compound, symmetry, system, functional, net magnetic moment [μB/atom]
AgTmTe2, "R-3m, rhombohedral", -, optB86b-vdW+U+SOC, 0.4
Ni4CoW3, "P4/mmm, tetragonal", -, DFT (PBEsol), 0.3
BaTaIrO6, P312, -, SCAN0, 0.2
SbTiO3, "R3m, rhombohedral", -, hybrid DFT (HSE06), 0.2
VPd3, Pm-3m, "+1% biaxial strain in the (001) plane, other dimensions held", WC, 0.3
RhMn3, "P-4m2, tetragonal", -, BEEF-vdW, 0.0
BiCr2IrO8, "Cmmm, orthorhombic", -, DFT (PBEsol), 0.3
Ni5Co2Fe5, "C2/m, monoclinic", under +3.38% shear between [010] and [001], hybrid DFT (HSE06), 1.9
Ni2ZnBr6, "P-31m, trigonal", cell parameters taken from CdNi2Br6, HLE16, 0.4
CrBaLi2O4, "I-42m, tetragonal", cell parameters taken from Li2SrCrO4, OFR2, 0.2
IrAg2BaF8, "P2/m, monoclinic", -, optB88-vdW, 0.1
L21 AlFeNi2, -, -, TM, 0.8